DFT results

1. PtHfS<sub>2</sub>Se<sub>2</sub> [Pm, No. 6], two-dimensional crystal, 2 monolayers: optB88-vdW (remark: doubtful) E<sub>vac</sub> − E<sub>VBM</sub> 6.01 eV
2. (0 0 1) rocksalt silver chloride surface, thickness t = 11.2 Å: DFT (r2SCAN) E<sub>vac</sub> − E<sub>VBM</sub> 5.83 eV; vs experiment: AgCl (Fm-3m): ionisation energy = 6 eV (photoemission threshold)
3. Ga2AlP3 [I-4m2], (100) surface, 5.8 Å film: DFT (r2SCAN) E<sub>vac</sub> − E<sub>VBM</sub> 5.76 eV
4. ZrHf<sub>3</sub>S<sub>8</sub>, two-dimensional crystal: DFT-PBE E<sub>vac</sub> − E<sub>VBM</sub> 6.43 eV